DFT results

At the DFT-r2SCAN level, Y7Ir6 (space group P4/mmm) shows a magnetic moment of 0.0 μB per atom.
At the DFT-r2SCAN level, TaWN2 (space group R-3m) shows a magnetic moment of 0.0 μB per atom.